electron-capture-induced dissociation of vapor-phase Ga(SH) into SH and Ga⁻; PBE0-D3(BJ)//ωB97X-D3(BJ) (remark: not checked against measurements; an atom's spin-orbit lowering may be too small); Eth (thermochemical, 0 K): 3.21 eV
electron-impact ion-pair formation from gas-phase InH2(OH) yielding InH2⁺ and OH⁻; PBE0-D3(BJ)//ωB97X-D3(BJ) (remark: not checked against measurements); Eth (thermochemical, 0 K): 8.91 eV
gas-phase reaction e + GeF2(NH2) → GeF(NH2) + F⁺ + 2e; CCSD(T)//ωB97X-D3(BJ) (remark: not checked against measurements); Eth (thermochemical, 0 K): 20.44 eV
the gas-phase dissociative ionization e⁻ + Rh(hfac)(C2H4) → Rh(C2H4)⁺ + hfac + 2 e⁻, hfac: hexafluoroacetylacetonato; ωB97M-V//ωB97X-D3(BJ) (remark: not checked against measurements); Eth (thermochemical, 0 K): 10.72 eV
gas-phase dissociative electron attachment e⁻ + BH2(NEtMe) → BH(NEtMe)⁻ + H; ωB97M-V//ωB97X-D3(BJ) (remark: not checked against measurements); Eth (thermochemical, 0 K): 4.60 eV
gas-phase electron-impact dissociative ionization e + SbHF2 → SbHF⁺ + F + 2e; PBE0-D3(BJ)//ωB97X-D3(BJ) (remark: not checked against measurements); Eth (thermochemical, 0 K): 13.24 eV
the gas-phase dissociative electron attachment e⁻ + ZnMe(OAc) → Zn(OAc) + CH3⁻; r²SCAN-D4//ωB97X-D3(BJ) (remark: not checked against measurements); Eth (thermochemical, 0 K): 3.05 eV
gas-phase dissociative ionization e⁻ + TiEtCl3 → TiEtCl2⁺ + Cl + 2 e⁻; CCSD(T)//ωB97X-D3(BJ) (remark: not checked against measurements; some of this molecule's thresholds have a large triples correction); Eth (thermochemical, 0 K): 11.87 eV
the gas-phase dissociative ionization e⁻ + Rh(thd) → Rh⁺ + thd + 2 e⁻, thd: 2,2,6,6-tetramethyl-3,5-heptanedionato; PBE0-D3(BJ)//ωB97X-D3(BJ) (remark: not checked against measurements; a ground state's spin is unsure; an atom's spin-orbit lowering may be too small); Eth (thermochemical, 0 K): 10.82 eV
gas-phase dissociative electron attachment e⁻ + MnCp2 → MnCp⁻ + Cp; r²SCAN-D4//ωB97X-D3(BJ) (remark: not checked against measurements; a ground state's spin is unsure); Eth (thermochemical, 0 K): 2.61 eV
gas-phase ion-pair formation e⁻ + Me2NNH2 → CH3NNH2⁺ + CH3⁻ + e⁻, parent molecule: 1,1-dimethylhydrazine; PBE0-D3(BJ)//ωB97X-D3(BJ) (remark: not checked against measurements); Eth (thermochemical, 0 K): 9.71 eV
the gas-phase ion-pair formation e⁻ + RuCl → Ru⁺ + Cl⁻ + e⁻; PBE0-D3(BJ)//ωB97X-D3(BJ) (remark: not checked against measurements; an atom's spin-orbit lowering may be too small); Eth (thermochemical, 0 K): 7.49 eV
electron-impact fragmentation of BCl3(OH2) gas into the anion BCl3⁻ and the cation H2O⁺; PBE0-D3(BJ)//ωB97X-D3(BJ) (remark: not checked against measurements); Eth (thermochemical, 0 K): 12.04 eV
the gas-phase dissociative ionization e⁻ + ZrCl2(NMe2)2 → ZrCl(NMe2)2⁺ + Cl + 2 e⁻; B2GP-PLYP-D3(BJ)//ωB97X-D3(BJ) (remark: not checked against measurements); Eth (thermochemical, 0 K): 11.14 eV
e + TiF2(OH) → OH + TiF2+ + 2e (dissociative ionization, gas phase); r²SCAN-D4//ωB97X-D3(BJ) (remark: not checked against measurements); Eth (thermochemical, 0 K): 13.06 eV
gas-phase dissociative electron attachment e⁻ + SiCl3(StBu) → SiCl2(StBu)⁻ + Cl; r²SCAN-D4//ωB97X-D3(BJ) (remark: not checked against measurements); Eth (thermochemical, 0 K): 2.12 eV
gas-phase dissociative electron attachment e⁻ + SeH(tBu) → SeH + tBu⁻; r²SCAN-D4//ωB97X-D3(BJ) (remark: not checked against measurements); Eth (thermochemical, 0 K): 2.52 eV
electron-attachment-induced cleavage of vapor-phase CH3CHFCH3 into neutral CH3CFCH3 and the atomic hydrogen anion, parent molecule: 2-fluoropropane; PBE0-D3(BJ)//ωB97X-D3(BJ) (remark: not checked against measurements); Eth (thermochemical, 0 K): 3.34 eV
the gas-phase dissociative electron attachment e⁻ + ScEtCl2 → ScCl2 + C2H5⁻; PBE0-D3(BJ)//ωB97X-D3(BJ) (remark: not checked against measurements); Eth (thermochemical, 0 K): 3.28 eV
the gas-phase ion-pair formation e⁻ + In(vinyl)2 → In(vinyl)⁺ + C2H3⁻ + e⁻; PBE0-D3(BJ)//ωB97X-D3(BJ) (remark: not checked against measurements); Eth (thermochemical, 0 K): 8.26 eV
cleavage of the AsH–vinyl bond upon electron attachment to the isolated molecule to give the AsH⁻ anion and C2H3; ωB97M-V//ωB97X-D3(BJ) (remark: not checked against measurements); Eth (thermochemical, 0 K): 1.97 eV
gas-phase dissociative electron attachment e⁻ + AlMe2(CH2tBu) → AlMe2⁻ + CH2tBu; r²SCAN-D4//ωB97X-D3(BJ) (remark: not checked against measurements); Eth (thermochemical, 0 K): 2.36 eV
gas-phase dissociative ionization e⁻ + SnMe3(NCO) → SnMe3 + NCO⁺ + 2 e⁻; ωB97M-V//ωB97X-D3(BJ) (remark: not checked against measurements); Eth (thermochemical, 0 K): 15.85 eV
the gas-phase ion-pair formation e⁻ + B(OEt) → B⁻ + OEt⁺ (rearranged) + e⁻; CCSD(T)//ωB97X-D3(BJ) (remark: not checked against measurements); Eth (thermochemical, 0 K): 12.25 eV
the gas-phase ion-pair formation e⁻ + PCl2(SH) → PCl(SH)⁺ + Cl⁻ + e⁻; PBE0-D3(BJ)//ωB97X-D3(BJ) (remark: not checked against measurements); Eth (thermochemical, 0 K): 7.70 eV
gas-phase dissociative electron attachment e⁻ + GeCl3(OMe) → GeCl2(OMe)⁻ + Cl; B2GP-PLYP-D3(BJ)//ωB97X-D3(BJ) (remark: not checked against measurements); Eth (thermochemical, 0 K): 0.38 eV
Zn⁺ + SiH3O + 2e⁻ product channel in the electron ionization of gas-phase Zn(OSiH3); PBE0-D3(BJ)//ωB97X-D3(BJ) (remark: not checked against measurements); Eth (thermochemical, 0 K): 11.29 eV
the gas-phase dissociative ionization e⁻ + BMe2(OH) → BMe2 + OH⁺ + 2 e⁻; PBE0-D3(BJ)//ωB97X-D3(BJ) (remark: not checked against measurements); Eth (thermochemical, 0 K): 19.15 eV
gas-phase dissociative ionization e⁻ + HiPr-amd → CH3CHNC(CH3)NHCH(CH3)2⁺ + CH3 + 2 e⁻, parent molecule: N,N'-diisopropylacetamidine; B2GP-PLYP-D3(BJ)//ωB97X-D3(BJ) (remark: this method's mean absolute error is over its lab check's limit); Eth (thermochemical, 0 K): 8.24 eV
the gas-phase dissociative ionization e⁻ + GeClI3 → GeClI2⁺ + I + 2 e⁻; PBE0-D3(BJ)//ωB97X-D3(BJ) (remark: not checked against measurements); Eth (thermochemical, 0 K): 10.23 eV
gas-phase ion-pair formation e⁻ + GeMe(vinyl) → GeMe⁺ + C2H3⁻ + e⁻; r²SCAN-D4//ωB97X-D3(BJ) (remark: not checked against measurements); Eth (thermochemical, 0 K): 9.65 eV
the gas-phase dissociative electron attachment e⁻ + SbS2 → SbS + S⁻; PBE0-D3(BJ)//ωB97X-D3(BJ) (remark: not checked against measurements); Eth (thermochemical, 0 K): 0.50 eV